Q: What does transition-state theory on rev-vdW-DF2//r²SCAN+rVV10 give for the reaction Mo(CO)6 → Mo(CO)5* + CO on hydroxylated monoclinic HfO2(-111), with 2.3 terminal OH and 2.3 bridging OH per nm² (1.31 nm² cell, gas at 10 Pa) (remark: this method missed its lab check on sticking probabilities; with estimated vibrations)?
A: The log10 of the site-normalised net rate (s⁻¹) at 150 °C, parallel reactions not considered is -9.0, the log10 of the site-normalised net rate (s⁻¹) at 250 °C, parallel reactions not considered is -7.3, the log10 of the site-normalised net rate (s⁻¹) at 350 °C, parallel reactions not considered is -6.2 and the log10 of the site-normalised net rate (s⁻¹) at 450 °C, parallel reactions not considered is -5.4.